When Ta₃Nb₄CN₆ (space group #107) is calculated with LDA, the electronic DOS in a window of about ±0.4 eV centered on the Fermi energy is 0.425 states/eV per atom.

We ran r²SCAN on a substitutional nitrogen impurity at the germanium site (NGe) (site 1 of 6) in SnGe₃Si (space group #8) (1 in 18) and found that its ΔE_sub is 1.61 eV.

When the (111) surface of Ti6CSb2 (space group Fm-3m) (4.8 Å film) is calculated with r2SCAN+D3(BJ)+SOC, the E_vac − E_F is 4.07 eV.

When a (110)-oriented V₂AuS₄ surface (space group #44) (12.3 Å film) is calculated with r²SCAN, the specific surface energy is 0.93 J/m2.

We ran AM05 on a neutral missing zinc atom (VZn) (site 2 of 6) in MgZn₆Te₇ (space group #160) (42-atom cell, from the pure elements) (remark: doubtful: it includes the strain energy of another functional's geometry) and found that its E_f is 2.29 eV.

We ran mBEEF on N substituting for O in CuSO4 (space group P-42c) (1 in 16) and found that its net spin magnetisation per cell is 3 Bohr magnetons and its largest on-site spin moment is 0.689 Bohr magnetons.

We ran HSE06 on Cu₂CdO₄ (space group #88) and found that its cell length a is 5.686 Å and its c-axis lattice parameter is 9.269 Å.

We ran HSE12s on a (001)-oriented La₄YSe₅ surface (space group #87) (11.9 Å film) and found that its calculated energy gap is 0.00 eV.

When a (101̄0)-oriented KYTe₂ surface (space group #166) (10.2 Å film) is calculated with r²SCAN, the E_vac − E_F is 3.47 eV.

When KHg₄Bi₂As (space group #123) is calculated with HSE06, the calculated energy gap is 0.00 eV.

We ran GGA-PBEsol on Ta₂Nb (space group #164) and found that its incompressibility is 200 GPa.

When an ultrathin sheet of Ge₄SSe₃ is calculated with HLE17, the ionisation energy is 5.68 eV.

We ran r²SCAN on a neutral missing tantalum atom (VTa) in TaRh₂Ni (space group #139) (32-atom cell) and found that its mean outward displacement of first-shell atoms from the defect site is -0.041 Å and its largest displacement of a host atom is 0.075 Å.

When LiPdH (space group #123) is calculated with HSE06, the electronic DOS in a window of about ±0.4 eV centered on the Fermi energy is 0.115 states/eV per atom.

When a (110) thin film of Sc₄Ru₃Si (about 9 Å thick (on the ordered crystal's own axes)) is calculated with HSE06, the calculated energy gap is 0.00 eV.

We ran r²SCAN on a (110)-oriented ScAuAgGa surface (space group #216) (9.2 Å film) and found that its E_vac − E_F is 4.00 eV.